Computed values

r²SCANh predicts that Na2W2O7 (disodium ditungstate) [C2] has a low-frequency dielectric constant of 12.5. In the lab, Na2W2O7 (Cmce) shows a static permittivity of 8.1 (ceramic, microwave frequency). HSE06+D3 predicts that CuGaSi2P4 [I-42m] has a low-frequency dielectric constant of 11.3. r²SCAN predicts that LiBiS2 [R-3m] has a low-frequency dielectric constant of 181.0. r²SCANh predicts that MgAl2SiAs4 [Pc] has a low-frequency dielectric constant of 10.1. r²SCANh predicts that Mg3ZnSi3As6Se [R3] has a low-frequency dielectric constant of 10.1. r²SCAN gives ScAl14N15 [Cmc21] a low-frequency dielectric constant of 8.8. r²SCANh predicts that Lu2W3O12 [Pba2] has a low-frequency dielectric constant of 7.3. r²SCAN predicts that Sr2Bi2ZnTi3O12 [Cm] has a low-frequency dielectric constant of 22.1. r²SCAN gives Al2N3H3 [Cmc21] a low-frequency dielectric constant of 6.2. r²SCAN gives Y2Zr3O9 [P-1] a low-frequency dielectric constant of 26.2. PBE0 predicts that RbHfF5 [P-1] has a low-frequency dielectric constant of 9.3. HSEsol predicts that BeAl3As3Se [Pmn21] has a low-frequency dielectric constant of 9.8. r²SCAN predicts that SnBrF [P21/c] has a low-frequency dielectric constant of 17.3. r²SCAN predicts that CsRbHfWB2O9 [P21] has a low-frequency dielectric constant of 8.0. PBE0 gives LuBeF5 [Pnma] a low-frequency dielectric constant of 6.5. r²SCAN gives Tl3In3Se2S4 [C2/m] a low-frequency dielectric constant of 42.8. r²SCAN gives ZnBeGe2N4 [I-4] a low-frequency dielectric constant of 9.7. HSE06 predicts that Hg2Ta2O7 [Fd-3m] has a low-frequency dielectric constant of 125.7. r²SCAN+U predicts that gamma′-V2O5 [Pnma] has a low-frequency dielectric constant of 20.3. As measured, V2O5 (Pmmn) has a static permittivity of 13.84. HSEsol gives AgSi2P3 [Cmc21] a low-frequency dielectric constant of 12.5. HSE06 gives CeHf3O8 [P-1] a low-frequency dielectric constant of 21.5. r²SCAN gives HfO2 [C2/m] a low-frequency dielectric constant of 21.8. Experiment gives HfO2 (phase not stated) a static permittivity of 25 (gate dielectric). r²SCAN gives Mg4Nb2WO12 [R-3] a low-frequency dielectric constant of 35.6. r²SCAN predicts that NaCa2AlSe4 [Pmn21] has a low-frequency dielectric constant of 10.9. PBE0 gives SrClF5 [P-1] a low-frequency dielectric constant of 6.2. B3LYP predicts that ordered Ga0.5Al0.5N [P3m1] has a low-frequency dielectric constant of 8.9. r²SCAN+D4 predicts that ZrO(SeO3) [Pnma] has a low-frequency dielectric constant of 12.9. PBEsol+U gives CrTaO4 (chromium(III) tantalate) [P2/c] a low-frequency dielectric constant of 20.8. Measurements on CrTaO4 (P42/mnm) find a static permittivity of 9.7 (ceramic, at 4 GHz). r²SCAN predicts that MgCN2 (magnesium carbodiimide) [R-3m] has a low-frequency dielectric constant of 8.1. B3LYP predicts that NaAl(CN2)2 [Pnnm] has a low-frequency dielectric constant of 8.7. r²SCAN predicts that LaGaN2 [P212121] has a low-frequency dielectric constant of 26.3. r²SCANh predicts that BaAcGaTiO6 [F-43m] has a low-frequency dielectric constant of 44.1.